ordered Hg$_{0.8}$Cd$_{0.2}$Se$_{0.4}$Te$_{0.6}$ in R3m | Stillinger-Weber (force field) | bulk modulus B$_{0}$ 46 GPa
BiPd$_{3}$ in I4/mmm | RPA@r2SCAN | heat of formation -0.29 eV atom⁻¹
SrBa$_{2}$I$_{6}$ in P$\bar{6}$2m | HSE06 | unit-cell edge length a 9.164 Å | lattice parameter c 5.045 Å | calculated density 5.086 g/cm^3 | average distance from each atom to its closest neighbor 3.535 Å | distance from barium to the closest atom in its first coordination shell 3.497 Å | largest Ba–ligand distance in the first coordination shell 3.754 Å
ordered K$_{0.6}$Li$_{0.4}$NbO$_{3}$ in P4/mbm, +3% (110) biaxial strain | HSE06 | average volume per atom 13.2 A^3/atom
CO$_{2}$ in Pbcn | r2SCAN+D3(BJ) (remark: doubtful) | harmonic average of the effective mass of holes over crystal directions 3.048 m_e
CoZnC$_{4}$N$_{4}$Se$_{4}$ in I$\bar{4}$ | PBEsol | calculated density 3.059 g/cm^3 | average distance from each atom to its closest neighbor 1.496 Å | unit-cell edge length a 10.99 Å | lattice parameter c 4.888 Å | average nearest-neighbor distance at the 4-coordinate Zn site 2.472 Å
ordered Na$_{0.5}$Li$_{0.5}$GeCl$_{3}$ in R3 | PBEsol (remark: without LO-TO splitting) | top zone-centre optical mode 300 cm^-1
H$_{3}$PO$_{4}$ in Cm | rev-vdW-DF2 | heat of formation -1.55 eV atom⁻¹ [observed: H3PO4 (P21/c): formation enthalpy = -1279 kJ/mol (single crystal, 298.15 K, relative to white phosphorus)]
K2Ag2TiSe4 in C222 | rSCAN (remark: doubtful) | electron effective mass m* 0.94 m_e
Sn$_{7}$Ir$_{2}$Ca in I4/mmm | LDA | density of electronic states g(E) within roughly 0.2 eV on either side of the Fermi level 0.421 states/eV per atom
CrNb$_{7}$ in I4/mmm | HSE06 | density of electronic states g(E) within roughly 0.2 eV on either side of the Fermi level 1.079 states/eV per atom
Hg$_{2}$Cs$_{2}$Te$_{3}$ in C2/m | PBEsol | lowest optical phonon frequency at Γ (imaginary shown as negative) -32.61 cm^-1
AgDyLa$_{2}$ in I4/mmm | MACE-MPA-0 (machine-learned potential) | heat of formation -0.14 eV atom⁻¹
PdNiLa$_{4}$N$_{4}$ in Cmmm, +3.6% (001) biaxial strain | HSE06 | computed band-gap energy 0.00 eV
Rh$_{4}$Co in I4/m, using the IrRh$_{4}$ cell parameters | PBEsol+SOC | total magnetic moment per atom 0.46 μB/atom
Hg$_{6}$S$_{2}$SeTe$_{3}$ in Pmmm | PET-OMAD-S (machine-learned potential) | average volume per atom 24.2 A^3/atom
ordered Hf$_{0.5}$Ti$_{0.5}$O$_{2}$ in P$\bar{4}$2$_{1}$m | PBEsol (remark: without LO-TO splitting) | top zone-centre optical mode 801 cm^-1
rhombohedral BiFeO3 in R3c, +4.5% shear strain between [1-100] and [0001] | r2SCAN | total magnetic moment per atom 0.00 μB/atom [observed: BiFeO3 (perovskite): saturation moment per atom = 0.01 μB (in a saturating field, 5 K, weak ferromagnetism of canted antiferromagnet, epitaxial film, SQUID magnetometry)]
Al$_{3}$Ti$_{2}$Hf$_{2}$ in P6/mmm, under uniaxial strain of +3% in the [1$\bar{1}$00] direction, other dimensions fixed | r2SCAN | density of electronic states g(E) within roughly 0.2 eV on either side of the Fermi level 0.439 states/eV per atom | strain energy per atom 11.45 meV atom⁻¹ | uniaxial normal stress (compression negative) 7.005 GPa
AuLiRb$_{2}$H$_{6}$ in I4/mmm, under uniaxial strain of +1% in the [100] direction, other dimensions fixed | HSE06 (remark: doubtful: two programs disagree under PBEsol) | electron effective mass m* 0.90 m_e
P$_{4}$SO$_{6}$ in P2$_{1}$/c, external pressure of 3 GPa | HSE06+D3(BJ) | computed band-gap energy 3.81 eV
Au2CuPbTe4 in I-42m | PBEsol | heat of formation -0.02 eV atom⁻¹
PbCoCu$_{2}$Se$_{4}$ in I$\bar{4}$2m | PET-OMat-S (machine-learned potential) | average volume per atom 23.6 A^3/atom
Al$_{3}$Cu$_{2}$ in P$\bar{3}$m1, +1.6% (10$\bar{1}$0) biaxial strain | HSE06 | density of electronic states g(E) within roughly 0.2 eV on either side of the Fermi level 0.200 states/eV per atom